First-principles data

At the PBEsol level, In3AuSr2 (Cm, No. 8) shows a formation energy per atom of -0.57 eV atom⁻¹.
At the SCAN level, AlGaInAs3 (Cm, No. 8) (remark: doubtful: it includes the strain energy of another functional's geometry) shows a formation energy per atom of -0.43 eV atom⁻¹.